Calculated properties

| Formula | Space group | System | Theory | DOS near E$_F$ (about ±0.4 eV) [states/eV per atom] |
|---|---|---|---|---|
| Al$_5$Ti$_2$ | P$\bar{1}$ | neutral Al-on-Ti antisite defect (Al$_{Ti}$), 28-atom cell | rev-vdW-DF2 | 0.584 |